First-principles data

[ωB97M-V//ωB97X-D3(BJ)] gas-phase ion-pair formation e⁻ + AlMe2(OSiMe3) → AlMe(OSiMe3)⁺ (rearranged) + CH3⁻ + e⁻ (remark: not checked against measurements): thermochemical threshold energy at 0 K = 9.61 eV
[r2SCAN-D4//ωB97X-D3(BJ)] gas-phase dissociative ionization e⁻ + SbEt2 → SbEt + C2H5⁺ + 2 e⁻ (remark: not checked against measurements): thermochemical threshold energy at 0 K = 10.20 eV
[RPBE ΔSCF on r2SCAN+rVV10 geometries] Ir(111) slab with a p(2×2) array of O adatoms in threefold fcc positions (¼ monolayer), surface Ir atom (bonded to 9 Ir, and to F of the adsorbate; 1.3 Å below the adsorbate-free surface's top heavy atom) beside intact adsorbed BF3, coverage = 0.98/nm2 (remark: its lab check passed, but had no case like this; a bond of the surface opens): core-level Ir 4f7/2 binding energy (from the Fermi level, calibrated to one measured line) = 60.51 eV, core-level Ir 4f7/2 binding-energy shift (relative to the substrate's own line) = -0.30 eV
[HSE06 on r2SCAN+rVV10 geometries] wurtzite GaN, stress-free, lowest unconstrained path found for polarization reversal in 48 formula units: theoretical band gap (at the transition state) = 3.08 eV
[r2SCAN+rVV10] Y_N defect in a freestanding h-BN monolayer (remark: the conduction band edge is a weakly bound state; such values missed their lab check): transition level below conduction band (+2/+1) = 6.19 eV
[rev-vdW-DF2] splitting of CCHCHC(C)CHC* into co-products CCHCHCC* and CHC* on the (211) face of rhodium: C-C distance in the transition state (breaking bond) = 2.04 Å, magnitude of the transition state's imaginary frequency (rigid slab) = 488 cm-1, net Bader charge on the adsorbate in the transition state = -1.14 e, zero-point correction to the forward barrier = -0.11 eV
[transition-state theory on rev-vdW-DF2//r2SCAN+rVV10] β-Si3N4(0001) with 6.0 × 10^14 cm⁻² NH2 and 6.0 × 10^14 cm⁻² NH, etch step (*N)2SiF2 + FNO(g) → (*N)SiF3 + *N(NO) (FNO breaking the Si-N back bond; once the site has reacted with 1 HF; the site also has a dative bond to *NH2), lateral cell area of 1.50 nm² (remark: r2SCAN+rVV10 missed its lab check on barriers; a lower path may exist): log10 of the rate of crossing the barrier in s⁻¹ (from the gas at 1 Torr, per free site, 25 °C) = -4.3, log10 of the rate of crossing the barrier in s⁻¹ (from the gas at 1 Torr, per free site, 250 °C) = -2.6, log10 of the rate of crossing the barrier in s⁻¹ (from the gas at 1 Torr, per free site, 600 °C) = -1.4, log10 of the rate constant of crossing the barrier in s⁻¹ (from the adsorbed state, 25 °C) = 0.3, log10 of the rate constant of crossing the barrier in s⁻¹ (from the adsorbed state, 250 °C) = 4.6, log10 of the rate constant of crossing the barrier in s⁻¹ (from the adsorbed state, 600 °C) = 6.9
[B2GP-PLYP-D3(BJ)//ωB97X-D3(BJ)] dissociative electron capture by WCl4(NH2) in the gas phase giving WCl4 + NH2⁻ (remark: not checked against measurements): thermochemical threshold energy at 0 K = 2.58 eV
[ωB97M-V//ωB97X-D3(BJ)] gas-phase dissociative ionization e⁻ + TaCl5(py) → TaCl4(py)⁺ + Cl + 2 e⁻, py: pyridine (remark: not checked against measurements): thermochemical threshold energy at 0 K = 10.18 eV
[binary-encounter-Bethe (BEB) theory on Hartree-Fock orbitals with an ωB97M-V threshold] gaseous Zr(GeH3)Cl3, name: trichloro(germyl)zirconium (remark: not checked against measurements; Hartree-Fock's electronic state may differ from DFT's): peak total electron-impact ionization cross section = 17.1 Å², electron energy at the peak of the ionization cross section = 68 eV
[ωB97X-D3(BJ)] an intermediate of the gas-phase ligand exchange TaBr5 + Al(CH3)3 → Ta(CH3)Br4 + Al(CH3)2Br, singlet, with both the old and the new bonds: Al-Br distance (bond that the reaction forms) = 2.40 Å, Al-Br Mayer bond order (bond that the reaction forms) = 0.58
[HSE06-D3(BJ)//r2SCAN+rVV10] α-cristobalite SiO2(101) terminated by 4.9 non-geminal single silanol groups per nm², reaction O-SiMe3* + OH → O-SiMe2(OH)* + Me (ligand's substitution by a radical; following O-H* + SiMe3(NMe2) → O-SiMe3* + HNMe2; the grafted Si is bonded to one O of the surface), 1.63 nm² slab cell (remark: not checked against measurements; a barrierless path may exist; other bonds change too): activation barrier (from an intermediate) = 1.41 eV, transition-state energy (relative to the separated reactants) = 0.14 eV, reverse barrier (from an intermediate) = 2.03 eV
[a collision-limit estimate on ωB97M-V//PBE0-D3(BJ)] gas-phase reaction BH2(vinyl) → BH2 + vinyl (remark: not checked against measurements): log10 of an upper bound on the high-pressure rate constant in s⁻¹ (200 °C) = -36.2, log10 of an upper bound on the high-pressure rate constant in s⁻¹ (300 °C) = -26.6, log10 of an upper bound on the high-pressure rate constant in s⁻¹ (400 °C) = -19.9
[r2SCAN with semicore states] amorphous In-Ga-Zn oxide (In:Ga:Zn = 3:1:2), Zn atom (bonded to 5 O at 2.00 to 2.26 Å), defect-free, quenched sample 5 (remark: such values missed their lab check; a learned potential made the glass): quadrupole coupling C_Q of ⁶⁷Zn = -8.8 MHz
[ωB97X-D3(BJ)] gaseous toluene: shortest C-H bond length = 1.095 Å, longest C-H bond length = 1.103 Å, shortest C-C bond length = 1.396 Å, longest C-C bond length = 1.511 Å
[r2SCAN on rescaled RPBE geometries] cubic Fe (space group Im-3m), bound vacancy–carbon pair, FM spin configuration (remark: not checked against measurements; this functional tends to overestimate metals' moments): log10 of the vacancies per host atom needed to trap half of the C (100 °C) = -4.3, log10 of the vacancies per host atom needed to trap half of the C (400 °C) = -2.6, log10 of the vacancies per host atom needed to trap half of the C (800 °C) = -1.9
[LDA on r2SCAN+rVV10 geometries] freestanding (10-10)-oriented α-Al2O3 (corundum structure, R-3c) film 12 cation layers thick, HCl adsorbed on both surfaces at 3 per 62 Å² each, indexed to lattice parameters 4.8, 4.8 and 13.0 Å (remark: not checked against measurements): surface energy (mean of both faces, relative to the crystal and free HCl at 0 K) = 0.74 J/m2, energy relative to the bulk α (corundum, R-3c) phase and free HCl at 0 K = 119.2 meV per cation, energy change from the bare film (per HCl taken up, negative if favorable) = -2.374 eV
[r2SCAN+rVV10 with HSE06 band edges] cubic In3AlAs4 (space group P-43m), substitutional Y on the In site (Y_In), atomically ordered alloy, growth limit most favourable to defect formation, yttrium and indium chemical potentials of -2.95 and 0 eV, respectively, measured from the elements (remark: not checked against measurements): formation energy with Fermi level at valence band top (charge 0) = 1.76 eV, formation energy with Fermi level in mid gap = 1.76 eV
[DFT-HSE06] O vacancy near the interface of HfO2 on SiO2 on Si(001), 0.9 Å into amorphous SiO2 from interface 4, the lower (001) face of Si against SiO2, site bonded to 2 Si (remark: one site in one model; one charge is only metastable; not converged with the cell's size; this method missed its lab check; includes rebonding): mass-weighted displacement ΔQ between the charge states (+2/0) = 15.7 amu^½ Å
[r2SCAN+rVV10] 4-atom manganese nucleus on the clean monoclinic HfO2(-111) surface, without surface reaction (remark: this method missed its lab check; its magnetic state differs between methods): energy of the heaped or upright form less the flat-lying form = 0.28 eV
[PBEsol on rescaled r2SCAN geometries] hexagonal WC (space group P-6m2), brittle cleavage parallel to the (10-10) crystallographic plane, structure type: WC, bulk layer spacing at the cut: 1.68 Å, terminations of the two faces: C/W (remark: not checked against measurements): relaxed work of separation (both faces together, in the 1×1 cell) = 7.60 J/m², rigid work of separation (both faces together, unrelaxed) = 8.69 J/m², peak traction (in rigid separation, estimated at r2SCAN's peak opening) = 69.0 GPa
[PBE0-D3(BJ)//ωB97X-D3(BJ)] the product complex of the gas-phase ligand exchange GeCl4 + Al(CH3)3 → GeCl3CH3 + Al(CH3)2Cl, singlet (remark: not checked against measurements): enthalpy at 298 K relative to the separated reactants = -160.4 kJ/mol
[LAK on r2SCAN geometries] non-crystalline Ga-Zn oxide of metal composition Ga:Zn = 1:1, O atom (neighbours Zn at 1.91 Å (which has 2 O), Zn at 2.00 Å (4 O), Zn at 2.03 Å (5 O), Zn at 2.05 Å (4 O); 3.24 Å from the defect) at an O vacancy holding one H (charge 0; as H on metal; the missing O was bonded to 2 Ga and 2 Zn; nearest metals Zn at 1.9 Å, Ga at 2.1 Å, Ga at 2.1 Å, Zn at 2.3 Å and Zn at 3.2 Å) (remark: a learned potential made the glass; this form is never the stable one in HSE06): net s spin on the atom (in its PAW sphere) = 0.004 electrons, net p spin on the atom (in its PAW sphere) = 0.064 electrons
[DFT-r2SCAN] amorphous InGaZnO4, O atom (bonded to 2 In and 1 Ga; to 2 In and 2 Ga without the defect; 2.79 Å from the defect) at an O vacancy holding two H (charge +2; as one H on metal and a hydroxyl; the missing O was bonded to 1 Ga and 3 Zn; nearest metals Zn at 1.8 Å, Zn at 1.9 Å, Zn at 2.7 Å, Ga at 3.1 Å and In at 3.4 Å) (remark: such values missed their lab check; a learned potential made the glass): quadrupole coupling C_Q of ¹⁷O = 4.00 MHz, field-gradient asymmetry η = 0.77